Computed values

We ran r²SCAN on rhombohedral ordered Mg0.5Cd0.5In2S4 in R3m and found that its mh* (ab plane) is 1.8 mₑ and its hole effective mass along c is 1.8 mₑ.